Calculated properties

r2SCAN+rVV10 predicts that zinc-blende ZnTe(110)/cubic PbTe(100) has a work of separation (WoS) of 0.251 J m⁻², a minimum interfacial distance of 2.73 angstrom and a dipole-induced potential shift at the interface of 0.399 eV.